{"formula": "PbBaTe₂", "sg": "R-3m", "xc": "PBEsol", "E_form [eV per atom]": -1.05}
{"formula": "HfSrF₆", "sg": "R-3m", "xc": "SevenNet-0 (machine-learned potential)", "E_form [eV per atom]": -3.81}
{"formula": "La₂SbTe", "sg": "R3m", "xc": "r2SCAN", "E_form [eV per atom]": -1.65}
{"formula": "Ba2AgO2F", "sg": "R-3m", "xc": "PBEsol", "E_form [eV per atom]": -2.35}
{"formula": "GaBa₂SbO₆", "sg": "Fm-3m", "xc": "r2SCAN", "E_form [eV per atom]": -2.48}
{"formula": "ScAuSe2", "sg": "P-3m1", "xc": "WC", "remark": "doubtful: it includes the strain energy of another functional's geometry", "E_form [eV per atom]": -0.92}
{"formula": "CuMo₂Nb", "sg": "Ama2", "xc": "PET-OMAD-S (machine-learned potential)", "E_form [eV per atom]": 0.12}
{"formula": "LuYAt₆", "sg": "Amm2", "xc": "r2SCAN+rVV10", "remark": "doubtful: it includes the strain energy of another functional's geometry", "E_form [eV per atom]": -1.53}